crystal & space group & case & method & remark & result \\
\hline
TiSi3C4 & P3m1 & point defect Ta_Ti (site 2 of 2), 25% Ta substitution & r2SCAN meta-GGA & doubtful & net spin magnetic moment per cell 0.469 μ_B; largest local magnetic moment (spin contribution) 0.094 μ_B \\
LaNiO3 & R-3c & V substituting for Ni, 12.5% V & HSE06 hybrid DFT & - & net spin magnetic moment per cell 9 μ_B; largest local magnetic moment (spin contribution) 1.683 μ_B \\
Mg5Ni3O8 & R-3m & neutral point defect v_O (next to 3 Mg and 3 Ni), simulation box of 32 atoms & DFT (PBEsol) & - & net spin magnetic moment per cell 10.09 μ_B; largest local magnetic moment (spin contribution) 1.502 μ_B \\
rock-salt lead selenide & - & point defect Gd_Pb, substituted fraction x = 1/16 & HISS & doubtful: the k-mesh, or the interpolation on it, may be too coarse & net spin magnetic moment per cell 7 μ_B \\
LaYCu2O4 & P-3m1 & point defect F_O (site 2 of 2), substituted fraction x = 1/16 & WC & - & net spin magnetic moment per cell 0.993 μ_B; largest local magnetic moment (spin contribution) 0.315 μ_B \\
copper(III) fluoride & R-3c & point defect S_F, substituted fraction x = 1/24 & HSE03 & - & net spin magnetic moment per cell 3 μ_B; largest local magnetic moment (spin contribution) 1.202 μ_B \\
orthorhombic copper germanate & - & point defect As_O (3-fold site), substituted fraction x = 1/18 & r²SCAN+rVV10 & not the ground state; doubtful: the moment doesn't fit the electron count, so bands are partly filled on this k-mesh & net spin magnetic moment per cell 4.517 μ_B; largest local magnetic moment (spin contribution) 0.718 μ_B \\
Tl2MnSnTe4 & I-42m & neutral point defect v_Mn, simulation box of 32 atoms & DFT (PBEsol) & not the ground state & net spin magnetic moment per cell 13.07 μ_B; largest local magnetic moment (spin contribution) 4.119 μ_B \\
hexagonal lanthanum bromide & P6_3/m & point defect O_Br, 16.7% O substitution & DFT (PBEsol) & - & net spin magnetic moment per cell 1 μ_B; largest local magnetic moment (spin contribution) 0.374 μ_B \\
Sr2MnS2F2 & P-4m2 & neutral Mn-on-Sr antisite, 28-atom cell & r2SCAN meta-GGA & - & net spin magnetic moment per cell 5 μ_B; largest local magnetic moment (spin contribution) 4.600 μ_B \\
ordered Ge0.6875Si0.3125 & Cm & neutral point defect v_Si (site 3 of 5), simulation box of 48 atoms & r2SCAN meta-GGA & doubtful & net spin magnetic moment per cell 0.222 μ_B; largest local magnetic moment (spin contribution) 0.024 μ_B \\
CdZn5SSe5 & P3m1 & point defect In_Zn (site 1 of 5), substituted fraction x = 1/15 & DD-r²SCANH & doubtful & net spin magnetic moment per cell 0.500 μ_B; largest local magnetic moment (spin contribution) 0.150 μ_B \\